Crystal & System & Theory & Share of the mode's kinetic energy (on a C 1.69 Å from the defect's C) & Share of the mode's kinetic energy (on a C 1.70 Å from the defect's C) & Share of the mode's kinetic energy (on the defect's C) & Share of the mode's kinetic energy (on a C 1.64 Å from the defect's C) & Share of the mode's kinetic energy (on a Si 1.61 Å from the defect's O) & Share of the mode's kinetic energy (on the defect's O) \\
\hline
4H-SiC & interstitial O atom complexed with a C antisite on the Si site, 4H polytype, charge 0, C1 symmetry, local vibrational mode: the 5th highest of 6, in a phonon gap & r2SCAN & 0.20 & 0.16 & 0.16 & 0.06 & 0.04 & 0.03 \\